compound  space group  functional  plasma frequency ω$_{p}$ [eV]  RMS Fermi velocity [×10⁵ m/s]  resistivity–mean free path product (ρλ) [×10⁻¹⁶ Ω m²]  ω$_{p}$,min [eV]  ħω_p (max) [eV]  product of resistivity and electron mean free path along the most favourable axis [×10⁻¹⁶ Ω m²]
ScZr$_{4}$S$_{8}$  R$\bar{3}$m  r2SCAN  3.52  5.56  23.1  2.50  3.94  18.5
Sc3MgAl12  P4/mmm  r2SCAN  5.28  7.45  14.3  4.54  5.61  12.9
Sc2Ir5GeSi2  P4/mbm  r2SCAN  4.62  6.47  16.2  2.18  7.38  6.55
Ti$_{4}$Fe$_{3}$Co  Pmmm  r2SCAN  4.16  4.45  13.6  3.88  4.44  12.2
Ni$_{2}$Ir  Cmcm  r2SCAN  5.01  2.98  6.82  3.80  5.77  5.41
CaYAl6  Pmm2  r2SCAN  4.24  5.83  17.2  3.67  4.49  15.1
V$_{5}$Mo$_{4}$Cr$_{2}$  P$\bar{1}$  r2SCAN  4.10  3.41  11.0  3.32  5.01  7.95
Ni9GaAl2  P4/mmm  r2SCAN  4.03  3.73  12.7  3.81  4.14  12.1
Ti2AuN  P63/mmc  r2SCAN  2.92  3.27  20.2  2.33  3.18  16.9
Ti$_{2}$Rh$_{2}$Zn$_{3}$  C2/m  r2SCAN  2.86  3.39  21.9  2.75  3.05  20.0
W4FeIr5  P4/mmm  r2SCAN  5.19  5.95  12.0  3.56  5.83  9.84
RhPt  P4/mmm  r2SCAN  8.93  5.13  3.41  8.84  9.10  3.35